DFT results

formula  space group  system  theory  result
Si  Fd-3m  Bi on Si's site at the Frank partial of vacancy type, Burgers vector 1/3⟨111⟩, line along ⟨110⟩, fault plane (111), core structure: 5/7 ring, with every atom fourfold, one defect per 15.4 Å of line  r²SCAN  nearest-neighbour distance of Bi in the bulk, charge state +1 2.62 Å; q_Löwdin(Bi), bulk, defect charge +1 0.31 e
cubic Pt  Fm-3m, no. 225  Pt-site Bi impurity at the 60° dislocation (b = 1/2⟨110⟩), 1/2⟨110⟩(111) slip system, dislocation line along ⟨110⟩, one defect every 8.3 Å along the dislocation  GGA-PBEsol  Bi nearest-neighbour distance at the dislocation core 2.75 Å; Loewdin partial charge of the bismuth atom at the dislocation core 0.08 e; lowest-energy site to core center distance 2.2 Å; percentage excess in Voronoi volume at its preferred site in the pristine core 7.7 %